Simulation summary

compound & system & theory & remark & result \\
\hline
(101) surface of α-cristobalite SiO2 with 4.9 Q³ silanols/nm² & band of the Hf-Cl stretch of Cl bonded to Hf (the higher in wavenumber of 2 such; one mode per cell) at the reacting site after the step Si-O-H* + HfCl4 → Si-O-HfCl3* + HCl (earlier: SiCl4 binds at O-H and loses Cl as HCl, then H2O replaces the grafted group's Cl with OH, releasing HCl (three times)), 1.6 nm² cell & GGA-PBEsol & not checked against measurements; the product may have lower forms; less sure, as it couples to atoms that were held & infrared intensity (per cell, field normal to the surface) 27 km/mol \\
β-Si3N4(10-10) with NH2 and NH coverages of 4.5 and 4.5 nm⁻² & band of the N-H stretch of NH bonded to two Si (2 modes per cell) at the reacting site after the step N-H* + Hf(NMe2)4 → N-Hf(NMe2)3* + HNMe2, 1.3 nm² cell & GGA-PBEsol & not checked against measurements; the product may have lower forms & infrared intensity (per cell, field normal to the surface) 26 km/mol \\
hydroxyl-terminated monoclinic HfO2(-111) with 2.3 terminal and 2.3 bridged OH per nm² & band of the C-H stretch of CH bonded to two C and Ru (5 modes per cell) at the reacting site after the step O-H* + RuCp2 → O-Ru(C5H5)* + CpH, 1.3 nm² cell & GGA-PBEsol & not checked against measurements; the product may have lower forms; rough, from few k-points & infrared intensity (per cell, summed over both in-plane directions) 85 km/mol \\
bare (111)-oriented Cu & band of the C-C stretch of CH bonded to two C (mixed with the C-C stretch of CH bonded to two C and Cu; bend of CH bonded to two C and Cu; one mode per cell) at the reacting site after the step RuCp2 → Ru(C5H5)* + C5H5*, 0.9 nm² cell & GGA-PBEsol & not checked against measurements; the product may have lower forms & infrared intensity (per cell, field normal to the surface) 0.0 km/mol \\
dimerized Si(100) slab (2×1 reconstruction, one terminal H per dimer atom) & band of the bend of SiH bonded to three Si (6 modes per cell) at the reacting site after the step Si-H* + Hf(OMe)4 → Si-Hf(OMe)3* + MeOH, 1.2 nm² cell & r²SCAN+rVV10 & not checked against measurements; the product may have lower forms & infrared intensity (per cell, field normal to the surface) 1.5 km/mol \\
amorphous InGaZnO4 with 6.9 OH/nm² & band of the bend of OH bonded to Ga and In (the lower in wavenumber of 2 such; one mode per cell) at the reacting site after the step O-GaMe2* + H2O → O-GaMe(OH)* + CH4 (earlier: GaMe3 binds at O-H and loses Me as CH4), 1.2 nm² cell & r²SCAN+rVV10 & not checked against measurements; one small patch, and a learned potential made the glass; the product may have lower forms & infrared intensity (per cell, field normal to the surface) 7.9 km/mol \\
Ir(111), with a quarter layer of O in fcc hollows (2×2) & band of the skeletal bend at CH bonded to two C and Ir (the 3rd highest in wavenumber of 4 such; one mode per cell) at the reacting site after the step RuCp2 → Ru(C5H5)* + C5H5*, 1.0 nm² cell & GGA-PBEsol & not checked against measurements; the product may have lower forms & infrared intensity (per cell, field normal to the surface) 0.0 km/mol \\
bare (110)-oriented W & band of the Mo-O stretch of O bonded to Mo and two W (mixed with the symmetric W-O stretch of O bonded to Mo and two W; one mode per cell) at the reacting site after the step MoO2Cl2 → MoO2Cl* + Cl*, 1.1 nm² cell & GGA-PBEsol & not checked against measurements; the product may have lower forms & infrared intensity (per cell, field normal to the surface) 0.0 km/mol \\
bare (110)-oriented Mo & band of the antisymmetric W-F stretch of F bonded to Mo and W (the higher in wavenumber of 2 such; one mode per cell) at the reacting site before the step WF4* → WF3* + F* (earlier: WF6 dissociates at its bond to F, then the fragment gives F to the face), 1.1 nm² cell & rev-vdW-DF2 & not checked against measurements & infrared intensity (per cell, field normal to the surface) 0.1 km/mol \\
Ge(111) slab with a single H atom adsorbed on every top-layer atom & band of the umbrella of CH3 bonded to Si (3 modes per cell) at the reacting site after the step Ge-H* + SiMe3(NMe2) → Ge-SiMe3* + HNMe2, 1.2 nm² cell & r²SCAN+rVV10 & not checked against measurements; the product may have lower forms & infrared intensity (per cell, field normal to the surface) 1.9 km/mol \\
bare (0001)-oriented Ru & band of the rock of CH3 bonded to C (2 modes per cell) at the reacting site before the step Et* + H* → C2H6 (earlier: C2H6 dissociates at a bond to H), 1.0 nm² cell & rev-vdW-DF2 & not checked against measurements & infrared intensity (per cell, field normal to the surface) 0.6 km/mol \\
hydroxylated α-Al2O3(0001) surface with 15.3 bridging OH groups per nm² & band of the bend of CH bonded to two C (mixed with the skeletal bend at C bonded to two C and Si; the 8th highest in wavenumber of 9 such; one mode per cell) at the reacting site after the step O-H* + SiPh(OMe)3 → O-SiPh(OMe)2* + MeOH, 1.4 nm² cell & r²SCAN+rVV10 & not checked against measurements; the product may have lower forms & infrared intensity (per cell, field normal to the surface) 16 km/mol \\
GaN(10-10), with one NH2 on each top Ga and one H on each top N & band of the symmetric N-H stretch of weakly hydrogen-bonded NH2 bonded to Ga and Hf (one mode per cell) at the reacting site after the step N-H* + HfCl4 → N-HfCl3* + HCl, 1.0 nm² cell & GGA-PBEsol & not checked against measurements; the product may have lower forms; rough, from few k-points & infrared intensity (per cell, summed over both in-plane directions) 11 km/mol \\